Computed values

r²SCAN+rVV10//rev-vdW-DF2 gives dissociation of adsorbed Rh(acac)3 into Rh(CH3C(O)CHC(CH2)O)(acac)2* and H* over Rh(211) at a precoverage of 10.1 H atoms per nm² (1.78 nm² cell, acac: acetylacetonate) (remark: the same calculation in rev-vdW-DF2 missed its lab check on clean surfaces' barriers; any barrier to entering the layer is left out; the slab's lower magnetic state isn't used) an energy of the transition state relative to the gas-phase reactant of -2.25 eV.
r2SCAN meta-GGA predicts that a freestanding (112) thin film (t = 1.09 nm) of NbP (space group I41md) (10-atomic-layer slab, asymmetric termination, ordered O adsorption on the Nb-terminated top side at a coverage of 3.4 × 10¹⁴ atoms/cm²) (remark: this method missed its lab check on elements' work functions) has a work function (mean of the top and bottom faces) of 4.62 eV.
G0W0@ωB97X-D3(BJ)//ωB97X-D3(BJ) predicts that gaseous SnHCl2 (name: dichlorohydridotin) (remark: not checked against measurements) has a binding energy of occupied level 7 (counted from the highest, with levels of like energy grouped) of 13.1 eV, a binding energy of occupied level 8 (counted from the highest, with levels of like energy grouped) of 13.4 eV, a binding energy of occupied level 9 (counted from the highest, with levels of like energy grouped) of 13.5 eV, a binding energy of occupied level 10 (counted from the highest, with levels of like energy grouped) of 16.6 eV, a binding energy of occupied level 11 (counted from the highest, with levels of like energy grouped) of 17.2 eV and a binding energy of occupied level 12 (counted from the highest, with levels of like energy grouped) of 24.8 eV.
HSE06 hybrid DFT gives diffusion of aluminum-site yttrium via aluminum vacancies in theta-Al2O3 (path: the lowest for long-range travel along one line, charge -3) (remark: not checked against measurements) a migration barrier of 3.21 eV.
r2SCAN meta-GGA gives trivalent Si center back-bonded to two Si atoms and one O atom near the Si(001)/HfSiO4 interface (0.6 Å into the Si from interface 2, the lower (001) face of Si against HfSiO4, total charge 0, reaction: Si-H + HF → Si-F + H2) (remark: one path at one site in one model; an end point may not be fully relaxed; not checked against measurements) a reaction energy (final less initial state) of -0.79 eV.
rev-vdW-DF2 predicts that Mn in place of one Ti atom 2.2 Å below the TiN(100) surface (remark: this method missed its lab check on pure metals) has a substitution energy (Mn taken from a free Mn atom, Ti returned to solid Ti) of -0.70 eV and a segregation energy (from the like site 4.2 Å deep, negative if this site is favored) of -0.23 eV.
HSE06 hybrid DFT gives interstitial Ga near the interface of amorphous HfO2 on amorphous In3GaZn2O8 (0.0 Å into the amorphous In3GaZn2O8 from interface 2, bonded to 4 O at charge +3, bonded to 1 Ga + 3 O at charge +1) (remark: one site in one model) a net spin moment (charge state +1) of 0.00 μB, a length of the Ga atom's shortest bond, to O (charge state +1) of 1.870 Å and an intrinsic atomic orbital (IAO) charge of the Ga atom (charge state +1) of 0.48 e.
r²SCAN+rVV10 with HSE06 band edges + a hydrogenic model with r²SCAN's band mass gives a tin atom occupying an antimony lattice site (Sn_Sb) in BiSbTe3 (space group P2/m) (alloy with ordered site occupancies, growth conditions best suited to forming the defect, μ_Sn − μ_Sn(elemental) = -0.58 eV, μ_Sb − μ_Sb(elemental) = -0.33 eV) (remark: an unsure finite-size correction; not checked against measurements) a formation energy with Fermi level at valence band top (charge 0) of 0.22 eV.